Formula	Case	Functional	Remark	Bader charge of Ti (ground state) [e]	Bader charge of Ti (with the core hole, counting its charge) [e]
bare C54-TiSi2(001)	surface Ti atom (bonded to 8 Si, and to S of the adsorbate; level with the adsorbate-free surface's top heavy atom) beside intact adsorbed thiophene, coverage 0.64 per nm²	r²SCAN on r²SCAN+rVV10 geometries	the thin slab distorts; the surface is metastable, as it has a lower form	1.27	0.87